Simulation summary

PBEsol gives Fe$_{3}$Ga (Cmcm, no. 63) a lattice constant a of 5.096 Å, a lattice parameter b of 8.823 Å, a unit cell dimension c of 4.113 Å, a density of 8.521 g/cm³, an average nearest-neighbor distance ⟨d$_{NN}$⟩ of 2.469 Å and an average nearest-neighbor distance around Ga (CN = 12) of 2.556 Å.

PBEsol gives a Na$_{\mathrm{Sr}}$ center in ordered Sr$_{0.125}$Ca$_{0.875}$ (Fm$\bar{3}$m, no. 225) (sublattice concentration 1/4) a density of states N(E) averaged over approximately E$_{F}$ ± 0.4 eV of 1.203 states/eV per atom.